cyclo[CH2CH2CH2CH2CH2CH2] adsorbed on Si-terminated TiSi(210) (axes b < c < a)
functional: optB88-vdW//rev-vdW-DF2
remark: the same calculation in rev-vdW-DF2 missed its lab check
adsorption energy (negative if bound): -0.69 eV
formation energy (against CH4(g) and H2(g)): 3.14 eV

gaseous OsF2⁺, sextet, cation of: osmium difluoride
functional: PBE0-D3(BJ)//ωB97X-D3(BJ)
electronic energy of the quartet relative to the sextet: 0.36 eV

amorphous In-Ga-O with In:Ga = 3:1, O atom (bonded to 4 In at 2.14 to 2.24 Å), quenched sample no. 1, free of defects
functional: r²SCAN with semicore states
remark: such values missed their lab check; a learned potential made the glass
quadrupole coupling C_Q of ¹⁷O: 2.18 MHz

gaseous PMe2(NHMe), name: dimethyl(methylamino)phosphine
functional: r²SCAN-D4//ωB97X-D3(BJ)
remark: not checked against measurements
vertical ionization energy: 8.26 eV
adiabatic ionization energy: 7.04 eV

gaseous NbMe, name: methylniobium
functional: B2GP-PLYP-D3(BJ)//ωB97X-D3(BJ)
remark: not checked against measurements
vertical ionization energy: 6.73 eV
adiabatic ionization energy: 6.63 eV

excess hydrogen atom in a-TiSi, in one cell, at the highest saddle of the easiest endless path, with nearby atoms Si 1.70, Ti 1.80, Ti 1.84 Å away, without zero-point energy
functional: RPBE on rescaled r²SCAN geometries
remark: not checked against measurements; for H in metallic glasses such barriers are mostly above the measured ones; a learned potential made the glass
activation energy of permeation (per atom, from H2 gas): 0.73 eV
activation energy of diffusion: 1.01 eV

Si3N4 on the polar faces of Al0.25Ga0.75N, Si atom (bonded to 3 N at 1.86 to 2.04 Å; 0.0 Å from the defect's centre; 1.0 Å into the amorphous Si3N4 from the interface at the N face (000-1) of Al0.25Ga0.75N) at a Si dangling bond (backed by three N) (charge -1; 1.0 Å into the amorphous Si3N4 from the interface at the N face (000-1) of Al0.25Ga0.75N) in a stack
functional: HSE06 ΔSCF
remark: atoms' shifts narrowly missed their lab check; one small model of the interface; the frozen core made Si's shifts 12% too large in test molecules
core-level Si 2p binding-energy shift (relative to the mean line inside the amorphous Si3N4 without the defect): -1.87 eV

V_O + 1H defect complex in low-density a-InGaZnO4, ρ = 5.53 g cm⁻³, mean value over the sites
functional: HSE06 (relaxed in HSE06) + transition-state theory with r²SCAN prefactors
remark: a learned potential made the glass; not checked against measurements
log10 of the lowest-barrier hop's rate per second (charge +1, H moves among the metals, at 100 °C): -5.7
log10 of the lowest-barrier hop's rate per second (charge +1, H moves among the metals, at 250 °C): -0.2
log10 of the lowest-barrier hop's rate per second (charge +1, H moves among the metals, at 400 °C): 2.9